formula & space group & functional & total magnetic moment per atom [Bohr magnetons per atom] \\
\hline
Mg₂Pb & Fm3̄m & r²SCAN+rVV10 & 0.00 \\
CdInS₂Cl & P3m1 & vdW-DF-cx & 0.00 \\